Computed values

Formula, Symmetry, Functional, Photon energy at which the absorption coefficient reaches 10 μm⁻¹ [eV], Power reflection coefficient at 589 nm [%], Refractive index at 589 nm, Optical constant k at λ = 589 nm, Refractive index at 193 nm, Optical constant k at λ = 193 nm
AgGaOS, "P21/c, no. 14", r²SCAN, 3.223, 18.41, 2.490, 0.162, 2.094, 1.644